{"formula": "La4GeSi3", "sg": "Pmm2", "xc": "r2SCAN", "formation enthalpy [eV per atom]": -0.83}
{"formula": "Al6GaCuLa2", "sg": "P4mm, tetragonal", "xc": "r2SCAN", "formation enthalpy [eV per atom]": -0.50}
{"formula": "RhPtSn2", "sg": "P-3m1", "xc": "r2SCAN", "formation enthalpy [eV per atom]": -0.56}
{"formula": "Ag2Y6N", "sg": "P2_1/c, monoclinic", "xc": "r2SCAN", "formation enthalpy [eV per atom]": -0.56}
{"formula": "RhReHf2", "sg": "Fm-3m, cubic", "xc": "r2SCAN", "formation enthalpy [eV per atom]": -0.73}
{"formula": "GaCoF5", "sg": "C2/c, monoclinic", "xc": "r2SCAN+U", "formation enthalpy [eV per atom]": -2.62}
{"formula": "TiMoP3O12", "sg": "R3c, rhombohedral", "xc": "r2SCAN+U", "formation enthalpy [eV per atom]": -2.53}
{"formula": "Na2KCs3I6", "sg": "C2/m, monoclinic", "xc": "r2SCAN+rVV10", "formation enthalpy [eV per atom]": -1.62}
{"formula": "CoSbF5", "sg": "C2/c, monoclinic", "xc": "r2SCAN+U", "formation enthalpy [eV per atom]": -2.37}
{"formula": "Bi2CoTi4", "sg": "I4/mcm, tetragonal", "xc": "r2SCAN", "formation enthalpy [eV per atom]": -0.33}
{"formula": "NiTeSe", "sg": "Cm, monoclinic", "xc": "r2SCAN+rVV10", "formation enthalpy [eV per atom]": -0.26}
{"formula": "ZnNi2Hf2", "sg": "P4/mbm, tetragonal", "xc": "r2SCAN", "formation enthalpy [eV per atom]": -0.44}
{"formula": "Mn2Fe5SiB2", "sg": "P4/mbm", "xc": "r2SCAN", "formation enthalpy [eV per atom]": -0.16}
{"formula": "Mn3Tl2S6", "sg": "C2/m, monoclinic", "xc": "r2SCAN", "formation enthalpy [eV per atom]": -0.75}
{"formula": "NiVTa", "sg": "Amm2, orthorhombic", "xc": "r2SCAN", "formation enthalpy [eV per atom]": -0.22}
{"formula": "Y6Zn5In", "sg": "Immm", "xc": "r2SCAN", "formation enthalpy [eV per atom]": -0.42}